DFT results

| crystal | symmetry | functional | remark | ΔH<sub>mix</sub> relative to ScN (Fm-3m) and ScAs (Fm-3m) [meV atom⁻¹] |
|---|---|---|---|---|
| Sc2AsN | P4/mmm | PBEsol | doubtful: the cell and its end members may not have kept one structure | 548.9 |